According to HSE06 hybrid DFT, HfPt2Se3Te3 (space group No. 8) has a calculated band-gap energy of 0.51 eV.
According to optB88-vdW, V2OH2F2 (space group No. 15) (strained +3.6% in shear between [010] and [001]) has a calculated band-gap energy of 0.74 eV.